1. tetragonal YHfAu₄ [P4/mmm, no. 123]: PBEsol (ρλ)_c 59.34 10⁻¹⁶ Ω m²
2. tetragonal NaMnSe₂ [I4̄m2, no. 119]: PBEsol cell volume per atom 22.6 A^3/atom
3. Mg3O2Se [Immm]: r2SCAN cell volume per atom 13.2 A^3/atom
4. Al6C3TeS2 [C2]: vdW-DF2 (remark: doubtful: the gap is so narrow that the bands may be inverted) hole effective mass mh* harmonically averaged over directions 0.403 m0
5. tetragonal TiTaZn₄ [P4/mmm, no. 123], on the lattice of TiVZn4: r2SCAN calculated energy band gap 0.00 eV
6. trigonal HfTaNb [P3m1, no. 156]: PET-OMat-S (machine-learned potential) B0 140 GPa
7. monoclinic Ba₂CaMgN₈ [C2, no. 5]: HSE06 density of states within about 0.4 eV of the Fermi energy 0.355 states/eV per atom, Hill-averaged shear modulus GH 10.07 GPa, Hill Young's modulus EH 27.69 GPa, max. Γ phonon freq. (computed cell) 1684 cm-1, polycrystalline Poisson's ratio ν (Hill average) 0.375, polycrystalline longitudinal sound velocity 3.645 km/s
8. hexagonal Cs₄Ag₂PAs [P6̄m2, no. 187], on the lattice of Cs4Na2PAs: HSE06 calculated Eg (direct) 0.176 eV
9. Sc2MoZn5 [I4mm]: HSE06 calculated energy band gap 0.00 eV
10. Ra2LuBiO6 [Fm-3m]: PBEsol Hill-averaged shear modulus GH 79.09 GPa, Hill Young's modulus EH 196.9 GPa, polycrystalline Poisson's ratio ν (Hill average) 0.245, polycrystalline longitudinal sound velocity 4.883 km/s, polycrystalline shear wave velocity 2.839 km/s
11. monoclinic Mn₂VO₄ [C2/m, no. 12], on the lattice of Zn2VO4: r2SCAN (remark: doubtful: this method may have relaxed the cell to another structure than the given one) frequency of the lowest Γ-point optical mode (negative values denote imaginary frequencies) 109.1 cm-1
12. tetragonal AgCu₂AsTe₄ [I4̄2m, no. 121]: PET-MAD-S 1.6 (machine-learned potential) Hill-averaged shear modulus GH 17.07 GPa, Hill Young's modulus EH 45.84 GPa, C11 64.81 GPa, C12 45.43 GPa, C13 40.27 GPa, C33 58.33 GPa
13. tetragonal CdSc₂Se₄ [P4̄2m, no. 111], on the lattice of CdGa2Se4: AM05 direction-averaged optical dielectric constant 7.127, directionally averaged long-wavelength refractive index 2.670, double refraction (ne − no) 0.001
14. triclinic Ti₄Ta₄CrMo [P1̄, no. 2]: optPBE-vdW cell volume per atom 16.9 A^3/atom
15. orthorhombic CaRhAg [Imma, no. 74]: PBEsol B0 102 GPa
16. tetragonal Pd₂CdCu₃ [P4/mmm, no. 123]: PBEsol density of states within about 0.2 eV of the Fermi energy 0.288 states/eV per atom, isotropically averaged Drude plasma energy 6.090 eV, intraband plasma frequency ωp (E ∥ ab) 6.356 eV, Drude plasma energy ħω_p along the c axis 5.521 eV, ρ0λ averaged over transport directions 11.09 10⁻¹⁶ Ω m², basal-plane ρλ 10.03 10⁻¹⁶ Ω m²